DFT-r2SCAN run on BeCo2Ge (P-6m2, #187) finished: computed band gap Eg = 0.0 eV
DFT-r2SCAN run on B3C3N2 (P-4m2) finished: net magnetic moment μ = 0.0 μB/atom
isotropic Eliashberg theory in r²SCAN run on V2NbC (Cmcm, #63) finished: Tc (iso. Eliashberg, r2SCAN) = 0.0 K
DFT-PBEsol run on ordered FeAs0.5P0.5 (P2_1/m, #11), (001) face finished: workfunction = 5.0 eV